First-principles data

transition-state theory on rev-vdW-DF2//r²SCAN+rVV10 (no better than guessing on published processes) run on bare Ru(0001) versus amorphous Al2O3 with 7.2 OH per nm², initial uptake of bis(2,4-dimethylpentadienyl)ruthenium with no inhibitor, precursor at 10 Pa (remark: this method missed its lab check on sticking probabilities; first steps on ideal surfaces, not a film's selectivity; one patch of a glass that a learned potential made; the slab has a lower form; this approach missed its lab check on selectivity; uptake on Al2O3 may be too low; uptake on Ru(0001) may be too high) finished: log10 of the uptake rate on Ru(0001) over that on Al2O3 (150 °C) = 10.2, log10 of the uptake rate on Ru(0001) over that on Al2O3 (250 °C) = 9.4, log10 of the uptake rate on Ru(0001) over that on Al2O3 (350 °C) = 8.8